{"formula": "gaseous MoCl3(NCMe)⁻", "case": "triplet, rearranged, anion of: (acetonitrile)trichloromolybdenum", "xc": "ωB97X-D3(BJ)", "zero-point energy [eV]": 1.366}
{"formula": "clean rutile GeO₂(110) slab", "case": "ordered monolayer of the amine C18H39N (R-NH2 → RNH2*, R = octadecyl), packing density 2.8 molecules/nm², 1 per supercell", "xc": "BEEF-vdW on rev-vdW-DF2 geometries", "remark": "not checked against measurements; sensitive to the slab's thickness", "reaction energy per molecule (from the uncoated surface and the gas, negative if favourable) [eV]": -2.50}
{"formula": "Ga vacancy near the pseudomorphic In₀.₅Ga₀.₅As/InP(001) interface", "case": "In₀.₅Ga₀.₅As side of interface 1, depth 8.1 Å, 4 As first neighbours", "xc": "r2SCAN", "remark": "one site in one model; the defect moves or rebonds away from this site; a broken-symmetry spin state; the same calculation in HSE06 missed its lab check", "effective correlation energy U (charge -1) [eV]": -0.14}
{"formula": "amorphous gallium-zinc oxide (1:1 Ga:Zn)", "case": "O atom (bonded to 2 Ga and 2 Zn; 2.81 Å from the defect) at interstitial H (charge +1; as a hydroxyl; nearest metals Zn at 2.3 Å, Zn at 2.3 Å, Ga at 2.4 Å, Zn at 2.5 Å and Ga at 3.0 Å)", "xc": "HSE06 on r²SCAN geometries", "remark": "such values missed their lab check; a learned potential made the glass", "quadrupole coupling C_Q of ¹⁷O [MHz]": 3.99}
{"formula": "diffusion of the interstitial B along the (131) twin boundary in C54 TiSi2", "case": "with a the shortest axis and c the longest", "xc": "PBEsol", "remark": "not checked against measurements", "migration barrier (along [10-1]) [eV]": 1.89, "migration barrier (in the plane, perpendicular to [10-1]) [eV]": 1.89, "migration barrier in the easiest direction minus the bulk's [eV]": 0.14, "migration barrier in the easiest direction minus the bulk's, plus the segregation energy [eV]": -0.16}
{"formula": "clean AlN(000-1)-(2×2) with Al adatoms", "case": "reaction SiH2Cl2(g) → SiH2Cl* + Cl* (dissociative adsorption; SiH2Cl goes to the N rest atom and Cl to the Al adatom) at an adatom and the nearest rest atom (bare Al and bare N), 1.00 nm² supercell", "xc": "r²SCAN+rVV10", "remark": "not checked against measurements", "adsorption energy before reaction (negative if bound) [eV]": -1.17, "reaction energy (from the separated reactants to the product) [eV]": -4.37}
{"formula": "Ge_Ta substitutional defect in amorphous Ta₄N", "case": "averaged over the different sites", "xc": "PBEsol on r²SCAN geometries", "remark": "not checked against measurements; a learned potential made the glass", "substitution energy (against bulk Ge and bulk Ta) [eV]": 0.45}
{"formula": "a free-standing (101) film of 8 cation layers cut from polar orthorhombic (Pca21) Hf0.5Zr0.5O2", "case": "polar axis c, Hf and Zr in alternate planes, with 2 H2O taken up on each face per 37 Å² cell", "xc": "r²SCAN+rVV10", "remark": "the same calculation in HSE06 missed its lab check; it may have no barrier to the lower form; sensitive to the arrangement of H; only metastable; the k-mesh can miss a band edge", "ionisation energy (from the bulk band edge, polarization's negative face) [eV]": 6.92}
{"formula": "cyclo[CH₂CHCHCHCHCH]* → C₆H₆* + H* on Rh(100)", "xc": "RPBE//rev-vdW-DF2", "remark": "the saddle is mainly another motion than the bond's breaking", "activation barrier from the adsorbed reactant [eV]": 0.29}
{"formula": "isolated Ta adatom at the B-type step (triangular microfacet) on Hf(0001)", "xc": "transition-state theory on PBEsol", "remark": "the same calculation in r2SCAN+rVV10 missed its lab check on barriers; the search for paths was incomplete; the adatom is metastable, as it's lower once it enters or rearranges the surface; a saddle lies slightly off the traced path", "rate per path of descending the step by a hop (25 °C) [s⁻¹]": 2.7e-13, "rate per path of descending the step by a hop (100 °C) [s⁻¹]": 2.5e-08, "rate per path of descending the step by a hop (250 °C) [s⁻¹]": 0.011, "rate per path of descending the step by a hop (400 °C) [s⁻¹]": 15}
{"formula": "bare (100) surface of TiN", "case": "ordered monolayer of the phosphonic acid C11H23O3P (R-PO(OH)2 → RPO3H* + ½ H2, R = undec-10-enyl), packing density 3.2 molecules/nm², 2 per supercell", "xc": "rev-vdW-DF2", "remark": "this kind of calculation missed its lab check; such changes were mostly too negative", "change in work function on coating [eV]": 0.56}
{"formula": "reaction Hf(MeCp)N* + H* → HfN* + MeCpH* on Hf/N-terminated HfN(100)", "case": "MeCpH: 1-methylcyclopentadiene", "xc": "optB88-vdW//rev-vdW-DF2", "remark": "the same calculation in rev-vdW-DF2 missed its lab check; close to its periodic image, so may depend on the cell's size; the path's real top is probably higher; only an estimate, as no saddle converged", "activation barrier from the separately adsorbed reactants [eV]": 1.80}
{"formula": "amorphous Si3N4 with 4.3 F and 4.3 NH per nm²", "case": "N atom (bonded to 2 C, and to Si of the surface) of intact adsorbed pyridine, coverage 0.86 per nm²", "xc": "r²SCAN ΔSCF on r²SCAN+rVV10 geometries", "remark": "not checked against measurements; one small patch, and a learned potential made the glass; the surface is metastable, as it has a lower form; less sure, as electrons probably drifted into a level that the hole pulls down", "core-level N 1s binding-energy shift (relative to N bonded to 2 C in gaseous pyridine) [eV]": 1.17, "final-state (screening) part of the N 1s shift (relative to N bonded to 2 C in gaseous pyridine) [eV]": -1.47}
{"formula": "α-cristobalite SiO₂(101) surface with 4.9 single silanol groups per nm²", "case": "C atom (bonded to 3 C and Y; one of 3 alike) of intact adsorbed Y(EtCp)3, surface coverage 0.61 nm⁻²", "xc": "r²SCAN ΔSCF on r²SCAN+rVV10 geometries", "remark": "not checked against measurements", "core-level C 1s binding-energy shift (relative to C bonded to 3 C and Y in gaseous Y(EtCp)3) [eV]": -0.50, "initial-state part of the C 1s shift (relative to C bonded to 3 C and Y in gaseous Y(EtCp)3) [eV]": 0.10, "final-state (screening) part of the C 1s shift (relative to C bonded to 3 C and Y in gaseous Y(EtCp)3) [eV]": -0.60}
{"formula": "GaN", "sg": "P63mc", "case": "interstitial Ni at the threading edge (a-type) dislocation, Burgers vector 1/3⟨11-20⟩, line along [0001], glide plane (1-100), core structure: 5/7 ring, one defect per 10.4 Å of line", "xc": "HSE06 on r²SCAN geometries", "remark": "the same calculation in r2SCAN missed its lab check in Si", "binding energy to the dislocation (positive if they attract, charge +1) [eV]": 3.77, "binding energy to the dislocation (positive if they attract, charge 0) [eV]": 4.57}
{"formula": "w-Al₀.₆₇Sc₀.₃₃N(0001) capacitor (Mo(110) electrodes, shorted, V = 0)", "case": "8 cation planes thick, ordered alloy with zigzag chains of the rarer cation, bcc Mo strained to fit the film, single domain, with 1/3 F added for each outermost cation at its top interface, at the bottom electrode", "xc": "TASK on r²SCAN+rVV10 geometries", "remark": "the same calculation in r2SCAN+rVV10 missed its lab check; an interface reacted; includes any change in the interface's bonding", "change in the electron barrier on polarization switching (pointing away from the electrode minus toward it) [eV]": -0.41}
{"formula": "Al(C2H5)3 adsorbed on Al/Rh-terminated RhAl(110) precovered with 9.9 F per nm²", "case": "1.01 nm² cell", "xc": "rev-vdW-DF2", "remark": "this method missed its lab check on clean surfaces; the surface itself rearranges; the layer rearranges into a lower form than its reference; it may split as it lands; the layer has a lower arrangement that the search missed; the search may have missed a lower arrangement of the layer; may include a further rebuilding of the surface", "adsorption energy (negative if bound) [eV]": -2.24}
{"formula": "a-Sn-Zn-O (Sn:Zn = 1:2) containing an H_i defect", "case": "simulation cell of 154 atoms, sample ID 6", "xc": "r2SCAN", "remark": "a learned potential made the glass; not checked against measurements; the RPA puts such levels lower in energy", "transition level below conduction band (+1/-1, between each charge's most stable site, counting only the hydride at -1) [eV]": -0.93, "transition level below conduction band (+1/-1, between each charge's most stable site) [eV]": -0.64}
{"formula": "the reaction MoO2I* → MoOI* + O* on Si-terminated Mo5Si3(110)", "xc": "harmonic transition-state theory on rev-vdW-DF2", "remark": "this method missed its lab check on barriers; the saddle has no imaginary mode on a rigid slab", "log10 of the forward rate constant in s⁻¹ (200 °C)": 8.4, "log10 of the forward rate constant in s⁻¹ (300 °C)": 9.3, "log10 of the forward rate constant in s⁻¹ (400 °C)": 9.9, "log10 of the backward rate constant in s⁻¹ (300 °C, per site at unit coverages)": 5.4}
{"formula": "C diffusion along the coincidence interface of Ru(0001) with N-terminated TiN(111)", "case": "lattices matched 16:13 by surface cells, in-plane rotation 13.9°, TiN lattice strained to fit by 0.3% and 0.3%", "xc": "PBEsol", "remark": "the same calculation in r2SCAN missed its lab check; an idealized interface", "activation energy including any defect formation (along [2-1-10]) [eV]": 1.39, "activation energy including any defect formation (along [01-10]) [eV]": 1.39, "activation energy in the easiest direction minus the bulk's [eV]": -0.19, "activation energy in the easiest direction minus the bulk's, plus the segregation energy [eV]": -0.60}
{"formula": "amorphous multicomponent oxide with In, Ga and Zn cations in a mole ratio of 3:2:1", "case": "O atom (neighbours Ga at 1.89 Å (which has 4 O), In at 2.22 Å (6 O), Zn at 2.25 Å (5 O), In at 2.46 Å (6 O), In at 2.54 Å (4 O); 3.01 Å from the defect) at an O vacancy (charge 0; the missing O was bonded to 1 In, 1 Ga and 1 Zn; nearest metals In at 1.8 Å, Ga at 2.5 Å, Zn at 2.6 Å, Zn at 2.7 Å and In at 3.3 Å)", "xc": "HSE06 on r²SCAN geometries", "remark": "such values missed their lab check; a learned potential made the glass; it may ionize in a larger cell", "quadrupole coupling C_Q of ¹⁷O [MHz]": 3.81, "field-gradient asymmetry η": 0.24}
{"formula": "SiHCl₂ adsorbed on F-precovered (16.3 nm⁻²) Si-terminated NbSi₂(10-12)", "case": "supercell area of 1.53 nm²", "xc": "rev-vdW-DF2", "remark": "the surface itself rearranges; the layer rearranges into a higher form than its reference, and a lower one may exist; an adsorbed state may be short-lived; the layer has a lower arrangement that the search missed; may include a further rebuilding of the surface", "shortest bond from adsorbate Si to surface Si [Å]": 2.40, "Cl-Si bond length within the adsorbate [Å]": 2.05, "Si-H bond length within the adsorbate [Å]": 1.48}
{"formula": "cleavage of adsorbed SiH₂Cl₂ to adsorbed SiHCl₂ plus adsorbed H on Ni-terminated δ-Ni₂Si(100) (b < a < c) precovered to 22.9 Ni per nm²", "case": "supercell area of 1.05 nm²", "xc": "RPBE//rev-vdW-DF2", "remark": "not checked against measurements; an adsorbed state may be short-lived; it may split as it lands", "reaction energy (each species adsorbed separately) [eV]": -1.77}
{"formula": "TaAs", "sg": "I41md", "case": "free-standing 4.1 nm thick (001) film, 28 atomic layers, unlike faces with the top one Ta-terminated, 300 K, current along the less conductive in-plane <100> axis", "xc": "PBEsol on rescaled r²SCAN geometries", "remark": "not checked against measurements; the relaxation wasn't fully converged", "ballistic conductance per width (Fermi level shifted by -0.2 eV) [G₀/nm]": 15.0, "ballistic conductance per width (Fermi level shifted by -0.1 eV) [G₀/nm]": 13.1, "ballistic conductance per width (Fermi level shifted by +0.1 eV) [G₀/nm]": 6.58, "ballistic conductance per width (Fermi level shifted by +0.2 eV) [G₀/nm]": 6.39}